Computed values

HSE06+D3 gives ordered In0.5Ga0.5Cl3 [C2] a calculated energy band gap of 5.17 eV.

r2SCAN predicts that LaSO [Cmce] (-3.6% biaxial strain in the (010) plane) has an energy relative to the unstrained structure of 28.80 meV atom⁻¹ and an average in-plane stress (tensile positive) of -6.700 GPa.

r2SCAN predicts that Sn4SiCGe4 [P1] has an average volume per atom of 23.9 Å³/atom.

HSEsol predicts that tetragonal IrTi (uniaxial [110] strain of +0.8%) has a mean density of states in a window of roughly ±0.2 eV centred on EF of 0.594 states/eV per atom, an average Fermi velocity of 5.764 10⁵ m/s, an energy relative to the unstrained structure of 0.632 meV atom⁻¹ and a uniaxial stress (+ tensile, − compressive) of 1.624 GPa.

PBEsol predicts that CoPtZnO4 [Imma] has an average volume per atom of 10.9 Å³/atom.

GFN1-xTB (tight binding) predicts that ordered Ga0.2Al0.8P0.8As0.2 [R3m] has an average volume per atom of 21.6 Å³/atom.

PBEsol predicts that RuCs2Cl5Br [I4mm] (uniaxial [100] strain of -0.75%) has an average volume per atom of 29.3 Å³/atom.

ωB97X gives C4H12Cl2PtS2 [P2_1/c] (pressure: 1 GPa) a calculated energy band gap of 9.17 eV.

r2SCAN gives FeMn3Ni4 [I4/mmm] (remark: doubtful: it relaxed to a cell whose proportions differ from the given one's by over 8%) an average volume per atom of 12.2 Å³/atom.

MACE-MPA-0 (machine-learned potential) gives Mg2SnCd2Se5 [I4mm] an average volume per atom of 23.5 Å³/atom.

PBEsol+D3(BJ)-ATM gives Rh4Mo [I4/mmm] an average volume per atom of 13.6 Å³/atom.

LDA predicts that NiZr2Si3 [P6_3/mmc] (remark: doubtful: it includes the strain energy of another functional's geometry) has a formation energy per atom of -0.77 eV atom⁻¹.

PBEsol gives Ni4PdCo2Pt [P-4m2] a mean density of states in a window of roughly ±0.2 eV centred on EF of 1.269 states/eV per atom, an electron spin polarization in an energy window around EF of -68.20 %, a largest single-site spin moment (m_max) of 1.806 μB and an orbital magnetic moment μL of the most magnetic species of 0.086 μB.

TPSS predicts that ordered Hf0.75Ti0.25TaSi [Amm2] (uniaxial [010] strain of -2%) has a mean density of states in a window of roughly ±0.4 eV centred on EF of 0.494 states/eV per atom.

r2SCAN gives In7NAs6 [R3m] (+0.8% biaxial strain in the (0001) plane) a lattice strain perpendicular to the (0001) planes of -0.491 %.

When unstrained SiC (3C, F-43m) is measured, the hole mass is 0.45 m_e. GFN1-xTB (tight binding) predicts that 3C-SiC [F-43m] (+2% biaxial strain in the (111) plane, other dimensions held) has a hole conductivity effective mass (directional harmonic mean) of 0.762 m₀, an energy relative to the unstrained structure of 14.19 meV atom⁻¹ and an average in-plane stress (tensile positive) of 9.652 GPa.

r2SCAN gives CdGeTe2 [P4/mmm] a calculated energy band gap of 0.00 eV.

PET-OMat-S (machine-learned potential) gives Co3Ru2Si10 [R-3m] a lowest optical-branch frequency at the BZ center (negative for an imaginary mode) of 64.53 cm^-1.

As measured, CuN3 (I41/a) at ambient pressure has a band gap of 4.17 eV. rev-vdW-DF2 gives CuN3 [I4_1/amd] (pressure: 8 GPa) a calculated minimum direct band gap of 0.802 eV.

Experimentally, ZnCu2GeS4 (orthorhombic, Pmn21) has a density of 4.35 g/cm³. r2SCAN predicts that ZnCu2GeS4 [Ama2] has an a-axis length of 7.715 Å, a unit-cell edge length b of 7.476 Å, a c lattice constant of 10.47 Å, a ρ of 4.328 g cm⁻³, an average nearest-neighbor distance ⟨dNN⟩ of 2.257 Å and a minimum first-shell distance around S of 2.219 Å.

BEEF-vdW predicts that H8N2ClF [F-43m] (pressure: 5 GPa) has an average volume per atom of 7.4 Å³/atom.

HSE06 gives PtCoRh6 [Cmmm] (remark: doubtful) an average volume per atom of 13.7 Å³/atom.

PBEsol predicts that Y4BSeS2 [P2/m] has a mean density of states in a window of roughly ±0.4 eV centred on EF of 0.313 states/eV per atom and a total energy with respect to the Cmmm-ordered phase of 41.75 meV atom⁻¹.

PBEsol gives Ni3PtGe4 [Pm] (uniaxial [010] strain of +1.5%) a mean density of states in a window of roughly ±0.2 eV centred on EF of 0.317 states/eV per atom, an energy relative to the unstrained structure of 1.072 meV atom⁻¹ and a uniaxial stress (+ tensile, − compressive) of 1.585 GPa.

rMGGAC predicts that C6H23N3NiO7S [P-1] has a magnetization M of 0.05 μB per atom.

HSE06 gives SiSbTe3 [Cm] a mean density of states in a window of roughly ±0.4 eV centred on EF of 0.357 states/eV per atom.

PBEsol+D3(BJ) predicts that LuBiK2F8 [P4/mmm] has a hole conductivity effective mass (directional harmonic mean) of 2.540 m₀.

TM gives W2Co3Al [P4/mmm] (on the lattice of Ti2Co3Al) a mean density of states in a window of roughly ±0.2 eV centred on EF of 0.620 states/eV per atom, an electron spin polarization in an energy window around EF of 5.35 % and a largest single-site spin moment (m_max) of 1.616 μB.

evGW@r²SCAN gives Ag2SrGeS2Se2 [P1] (biaxially strained by -2% in the (010) plane) a calculated minimum direct band gap of 1.350 eV.

r2SCAN predicts that CoPt4CrP [P4/mmm] has a magnetization M of 0.76 μB per atom.

GW (G0W0 from PBE) predicts that Bi2CuAgO4 [P-6m2] has a calculated energy band gap of 0.90 eV.

DD-r²SCANH gives InSiS3 [P-31m] a calculated minimum direct band gap of 3.310 eV.